The (001) surface of AgAs$_{2}$ (space group No. 14) (15.4 Å thin film) was studied in mTASK, where its calculated bandgap equals 0.3 eV.